DFT results

1. gas-phase dissociative ionization e⁻ + SiCl2(OiPr) → SiCl2⁺ + OiPr + 2 e⁻: ωB97M-V//ωB97X-D3(BJ) (remark: not checked against measurements) thermodynamic threshold energy at 0 K 12.57 eV
2. a-Si<sub>3</sub>N<sub>4</sub> with 4.3 NH<sub>2</sub>/nm² and 4.3 NH/nm², dimethylbis(methylcyclopentadienyl)hafnium adsorbed, lateral cell area: 2.33 nm²: HSE06-D3(BJ)//r²SCAN+rVV10 (remark: not checked against measurements; one patch of a glass that a learned potential made; the slab has a lower form) molecular adsorption energy (negative if bound) -1.01 eV
3. freestanding (110)-oriented monoclinic ZrO<sub>2</sub> (P21/c) thin film with a thickness of 8 cation layers, HF uptake: 3 per 39 Å² per face: r²SCAN+rVV10 (remark: not checked against measurements) average cation–F bond length for surface F coordinated to 1 cation 1.99 angstrom, average Bader charge q(F) at surface sites with 1 nearest-neighbour cation -0.74 e, avg. bond length of surface F (CN = 2) 2.16 angstrom, average Bader charge of surface F_2c -0.78 e, avg. bond length of surface O (CN = 3) 2.09 angstrom, average Bader charge of surface O_3c -1.30 e
4. amorphous Al2O3 with 7.2 OH per nm², reaction O-H* + Ru(tmm)(CO)3 → O-Ru(CO)3(tmm·H)* (Ru(tmm)(CO)3 = tricarbonyl(trimethylenemethane)ruthenium) at a full inhibitor layer of aniline (bound by aniline + OH* → C6H6N* + H2O; 4.5 per nm²), 1.11 nm² cell: HSE06-D3(BJ)//r²SCAN+rVV10 (remark: not checked against measurements; from a constrained structure, not a true saddle; one patch of a glass that a learned potential made; the slab has a lower form) apparent barrier (transition state vs. separated reactants) 8.27 eV, activation barrier relative to the adsorbed state 8.78 eV, TS energy on the inhibited surface relative to that on the uninhibited surface, each at its best site 7.62 eV